{"compound": "an N dangling bond (backed by two Si and one Ga) near the interface of Si3N4 on the polar faces of Al0.25Ga0.75N", "system": "1.5 Å into the amorphous Si3N4 from interface 1, the metal face, (0001), of Al0.25Ga0.75N against Si3N4, total charge 0, reaction: N• + H2 → N-H + H", "method": "r2SCAN", "remark": "one path at one site in one model; the released atom ends up bonded, not free; more than one step, with one saddle converged; only H's modes are counted; not checked against measurements", "vibrational zero-point term in the forward activation barrier for ¹H [eV]": -0.087, "zero-point correction to the forward migration or reaction barrier for ²H [eV]": -0.061, "ΔZPE‡_rev (H) [eV]": -0.268, "zero-point vibrational energy correction to the reverse activation barrier, deuterium isotope [eV]": -0.189, "zero-point energy correction to the reaction energy, with hydrogen [eV]": 0.181, "ZPE(final state) − ZPE(initial state), D isotope [eV]": 0.128}
{"compound": "gaseous GeMe2(iPr)", "system": "name: isopropyldimethylgermanium", "method": "binary-encounter-Bethe (BEB) theory on Hartree-Fock orbitals with an ωB97M-V threshold", "remark": "not checked against measurements", "total electron ionization (EI) cross-section maximum [Å²]": 17.8, "energy of the electron-impact ionisation cross-section maximum [eV]": 70}
{"compound": "the reaction Ir(CH2CHCH2)2(CH2CCH2)* → Ir(CH2CHCH2)2* + CH2CCH2* on Ir(211)", "method": "r²SCAN+rVV10//rev-vdW-DF2", "remark": "this method puts whole depositions too far uphill", "reaction energy with each species adsorbed separately [eV]": -0.53}
{"compound": "amorphous oxide with a metal composition of In:Ga:Zn = 4:1:1", "system": "O atom (neighbours In at 2.04 Å (which has 5 O), In at 2.08 Å (5 O), In at 2.11 Å (5 O)), quenched, defect-free, sample ID 2", "method": "LAK ΔSCF on r²SCAN geometries", "remark": "not checked against measurements; a learned potential made the glass", "O 1s core-level binding energy shift relative to the O average in the defect-free film [eV]": -0.19}
{"compound": "free-standing HfO2 slab (parent phase: monoclinic P21/c, orientation: (010), cation layers: 6)", "system": "equilibrium in-plane lattice, per-area values based on the as-cut area, adsorbate-free", "method": "one-shot HSE06 on r²SCAN+rVV10 orbitals and geometries", "remark": "this method missed its lab check; the k-mesh can miss a band edge", "ionisation energy I from bulk E_v (mean of top and bottom faces) [eV]": 8.98}
{"compound": "the reaction AlH2(Me-amd)* → AlH2* + Me-amd* on Al/Ni-terminated NiAl(110)", "system": "Me-amd: N,N'-dimethylacetamidinate", "method": "rev-vdW-DF2", "r(Al···N) of the scissile bond in the transition structure [Å]": 3.64, "transition-state imaginary-mode wavenumber with immobile slab atoms, sign dropped [cm-1]": 9, "net atomic Bader charges summed over the adsorbate in the transition state [e]": -0.28, "change in forward activation energy on including zero-point energy [eV]": 0.01}
{"compound": "one Ni atom on suspended single-layer 1H-MoS2 with two vertically aligned S vacancies, one per face", "system": "at the site where it adsorbs", "method": "r²SCAN+rVV10", "remark": "this method missed its lab check", "atom–sheet distance, measured from the sheet's mid-plane [Å]": 1.78}
{"compound": "Cu self-diffusion along the coincidence interface of Cu(111) with two sheets of graphene", "system": "cell matching 12:13, misorientation 16.1°, strain on graphene -1.5%/-1.5%", "method": "r²SCAN+rVV10", "remark": "the same calculation in r2SCAN missed its lab check; an idealized interface", "vacancy formation energy of Cu [eV]": 0.94, "Cu self-interstitial formation energy [eV]": 0.97}